Calculated properties

Calculations on L21 VRu₂Si (under 2.5 GPa pressure) with DFT-PBEsol (remark: not the ground state) yield a magnetization M of 0.21 μ_B/atom. With evGW0@r2SCAN, we obtain for Ca₆S₅Se (C2/m) (uniaxial strain ∥ [100]: -2%) a calculated band gap of 4.31 eV.